Computed values

monoclinic ZrO$_{2}$ (P2$_{1}$/c), Ti$_{Zr}$–Va$_{O}$ complex, charge 0, spin 1, on the O site with 3 Zr at a mean 2.09 Å, about C1 symmetry, nucleus: Zr with 6 O at 2.03 to 2.26 Å, 3.39 Å from the atom with the most spin by r2SCAN on HSE06 geometries (remark: hardly checked against measurements for such a metal; the isotropic part is numerically unsure by about 3 MHz; the isotropic part lacks core polarization; in a test radical the isotropic part was over 25% off the all-electron value) => isotropic hyperfine parameter a for zirconium-91 -10.2 MHz